DFT results

gaseous TaO(OMe)2, name: dimethoxooxotantalum / binary-encounter-Bethe (BEB) theory on Hartree-Fock orbitals with an ωB97M-V threshold (remark: not checked against measurements; Hartree-Fock's electronic state may differ from DFT's) / peak total electron-impact ionization cross section 13.8 Å² / electron energy at the peak of the ionization cross section 86 eV
gaseous GeEtCl, name: chloro(ethyl)germanium / binary-encounter-Bethe (BEB) theory on Hartree-Fock orbitals with an ωB97M-V threshold (remark: not checked against measurements) / peak total electron-impact ionization cross section 12.3 Å² / electron energy at the peak of the ionization cross section 66 eV
gaseous CuCl(thf), name: chloro(tetrahydrofuran)copper / binary-encounter-Bethe (BEB) theory on Hartree-Fock orbitals with an ωB97M-V threshold (remark: not checked against measurements; its ionization threshold is unsure; Hartree-Fock's electronic state may differ from DFT's) / peak total electron-impact ionization cross section 16.8 Å² / electron energy at the peak of the ionization cross section 87 eV
gaseous BH3(CO), name: carbonyltrihydridoboron / binary-encounter-Bethe (BEB) theory on Hartree-Fock orbitals with an ωB97M-V threshold (remark: not checked against measurements) / peak total electron-impact ionization cross section 5.61 Å² / electron energy at the peak of the ionization cross section 78 eV
gaseous Rh(allyl)(CO), name: (allyl)(carbonyl)rhodium / binary-encounter-Bethe (BEB) theory on Hartree-Fock orbitals with an ωB97M-V threshold (remark: not checked against measurements; Hartree-Fock's electronic state may differ from DFT's) / peak total electron-impact ionization cross section 16.1 Å² / electron energy at the peak of the ionization cross section 79 eV
gaseous Pb(OH)3, name: trihydroxolead / binary-encounter-Bethe (BEB) theory on Hartree-Fock orbitals with an ωB97M-V threshold (remark: not checked against measurements; too low, as an outer core shell is left out) / peak total electron-impact ionization cross section 8.61 Å² / electron energy at the peak of the ionization cross section 86 eV
gaseous Si(nPr)(OMe)3, name: trimethoxy(propyl)silane / binary-encounter-Bethe (BEB) theory on Hartree-Fock orbitals with an ωB97M-V threshold (remark: not checked against measurements) / peak total electron-impact ionization cross section 22.9 Å² / electron energy at the peak of the ionization cross section 82 eV
gaseous BMe2(OSiH3), name: dimethyl(siloxy)borane / binary-encounter-Bethe (BEB) theory on Hartree-Fock orbitals with an ωB97M-V threshold (remark: not checked against measurements) / peak total electron-impact ionization cross section 12.7 Å² / electron energy at the peak of the ionization cross section 76 eV
gaseous B(OMe)3, name: trimethoxyborane / binary-encounter-Bethe (BEB) theory on Hartree-Fock orbitals with an ωB97M-V threshold (remark: not checked against measurements) / peak total electron-impact ionization cross section 14.2 Å² / electron energy at the peak of the ionization cross section 86 eV
gaseous GeCl4(NHMe2), name: tetrachloro(dimethylamine)germanium / binary-encounter-Bethe (BEB) theory on Hartree-Fock orbitals with an ωB97M-V threshold (remark: not checked against measurements) / peak total electron-impact ionization cross section 22.7 Å² / electron energy at the peak of the ionization cross section 72 eV
gaseous Hf(NCO), name: (isocyanato)hafnium / binary-encounter-Bethe (BEB) theory on Hartree-Fock orbitals with an ωB97M-V threshold (remark: not checked against measurements; its ionization threshold is unsure; Hartree-Fock's electronic state may differ from DFT's) / peak total electron-impact ionization cross section 9.57 Å² / electron energy at the peak of the ionization cross section 66 eV
gaseous SnHCl3, name: trichlorohydridotin / binary-encounter-Bethe (BEB) theory on Hartree-Fock orbitals with an ωB97M-V threshold / peak total electron-impact ionization cross section 12.8 Å²
gaseous TiI, name: titanium monoiodide / binary-encounter-Bethe (BEB) theory on Hartree-Fock orbitals with an ωB97M-V threshold (remark: not checked against measurements; Hartree-Fock's electronic state may differ from DFT's) / peak total electron-impact ionization cross section 10.2 Å² / electron energy at the peak of the ionization cross section 49 eV
gaseous SF3Cl, name: chlorotrifluorosulfur / binary-encounter-Bethe (BEB) theory on Hartree-Fock orbitals with an ωB97M-V threshold / peak total electron-impact ionization cross section 8.00 Å²
gaseous TiOBr2, name: dibromooxotitanium / binary-encounter-Bethe (BEB) theory on Hartree-Fock orbitals with an ωB97M-V threshold (remark: not checked against measurements; Hartree-Fock's electronic state may differ from DFT's) / peak total electron-impact ionization cross section 11.7 Å² / electron energy at the peak of the ionization cross section 70 eV
gaseous SiMeCl2, name: dichloro(methyl)silicon / binary-encounter-Bethe (BEB) theory on Hartree-Fock orbitals with an ωB97M-V threshold (remark: not checked against measurements) / peak total electron-impact ionization cross section 12.0 Å² / electron energy at the peak of the ionization cross section 69 eV
gaseous Co(CO)4, name: tetracarbonylcobalt / binary-encounter-Bethe (BEB) theory on Hartree-Fock orbitals with an ωB97M-V threshold (remark: not checked against measurements; Hartree-Fock's electronic state may differ from DFT's) / peak total electron-impact ionization cross section 12.4 Å² / electron energy at the peak of the ionization cross section 106 eV
gaseous ZrF4(OMe2), name: (dimethyl ether)tetrafluorozirconium / binary-encounter-Bethe (BEB) theory on Hartree-Fock orbitals with an ωB97M-V threshold (remark: not checked against measurements; Hartree-Fock's electronic state may differ from DFT's) / peak total electron-impact ionization cross section 13.3 Å² / electron energy at the peak of the ionization cross section 106 eV
gaseous Rh(acac)(C2H4)2, name: (acetylacetonato)bis(ethylene)rhodium / binary-encounter-Bethe (BEB) theory on Hartree-Fock orbitals with an ωB97M-V threshold (remark: not checked against measurements; Hartree-Fock's electronic state may differ from DFT's) / peak total electron-impact ionization cross section 30.2 Å² / electron energy at the peak of the ionization cross section 80 eV
gaseous Te(OMe)2, name: dimethoxotellurium / binary-encounter-Bethe (BEB) theory on Hartree-Fock orbitals with an ωB97M-V threshold (remark: not checked against measurements) / peak total electron-impact ionization cross section 13.0 Å² / electron energy at the peak of the ionization cross section 76 eV
gaseous SiFClI, name: chlorofluoroiodosilyl radical / binary-encounter-Bethe (BEB) theory on Hartree-Fock orbitals with an ωB97M-V threshold (remark: not checked against measurements) / peak total electron-impact ionization cross section 11.3 Å² / electron energy at the peak of the ionization cross section 66 eV
gaseous In(SiH3)3, name: tris(silyl)indium / binary-encounter-Bethe (BEB) theory on Hartree-Fock orbitals with an ωB97M-V threshold (remark: not checked against measurements) / peak total electron-impact ionization cross section 17.8 Å² / electron energy at the peak of the ionization cross section 60 eV
gaseous Ta(iPr)Cl4, name: tetrachloro(isopropyl)tantalum / binary-encounter-Bethe (BEB) theory on Hartree-Fock orbitals with an ωB97M-V threshold (remark: not checked against measurements; Hartree-Fock's electronic state may differ from DFT's) / peak total electron-impact ionization cross section 23.4 Å² / electron energy at the peak of the ionization cross section 74 eV
gaseous CoFCl, name: chlorofluorocobalt / binary-encounter-Bethe (BEB) theory on Hartree-Fock orbitals with an ωB97M-V threshold (remark: not checked against measurements; Hartree-Fock's electronic state may differ from DFT's) / peak total electron-impact ionization cross section 7.11 Å² / electron energy at the peak of the ionization cross section 86 eV